compound & system & theory & remark & core-level C 1s binding-energy shift (relative to C bonded to 2 H, N and C in gaseous Ti(NEtMe)4) [eV] \\
\hline
SiO$_2$(101) (α-cristobalite, single SiOH: 4.9 nm⁻²) & C atom (in C12H33N4Ti; bonded to 2 H, N and C; C-N 1.49 Å, C-C 1.52 Å) of reacted Ti(NEtMe)4 (turned into C12H33N4Ti (with H from the slab, on O)), coverage 0.61 per nm² & PBEsol ΔSCF on r2SCAN+rVV10 geometries & not checked against measurements; other products may be lower & 0.49 \\